{"formula": "methylated amorphous SiO2 (a model of SiOCH), with 2.8 Si-CH3 and 1.4 OH per nm²", "case": "RuO4 adsorbed on a full inhibitor layer of butanoic acid (bound by nPrCOOH + OH* → C4H7O2* + H2O; 0.7 per nm²), 1.45 nm² cell", "xc": "transition-state theory on optB88-vdW//r2SCAN+rVV10", "remark": "not checked against measurements; one patch of a glass that a learned potential made; the slab may have a lower form; with estimated vibrations", "k_B T² d ln k_des/dT for molecular desorption at 250 °C [eV]": 0.34, "log10 of the molecular desorption rate constant in s⁻¹ at 150 °C": 11.3, "log10 of the molecular desorption rate constant in s⁻¹ at 250 °C": 12.1, "log10 of the molecular desorption rate constant in s⁻¹ at 350 °C": 12.6}
{"formula": "amorphous Si3N4 surface with 4.3 F atoms and 4.3 NH groups per nm²", "case": "tricarbonyl(trimethylenemethane)ruthenium adsorbed, 1.16 nm² periodic slab model", "xc": "transition-state theory on HSE06-D3(BJ)//r2SCAN+rVV10", "remark": "not checked against measurements; one patch of a glass that a learned potential made; the slab has a lower form", "k_B T² d ln k_des/dT for molecular desorption at 250 °C [eV]": 0.66, "log10 of the molecular desorption rate constant in s⁻¹ at 150 °C": 9.3, "log10 of the molecular desorption rate constant in s⁻¹ at 250 °C": 10.8, "log10 of the molecular desorption rate constant in s⁻¹ at 350 °C": 11.8, "log10 of the molecular desorption rate constant in s⁻¹ at 450 °C": 12.5}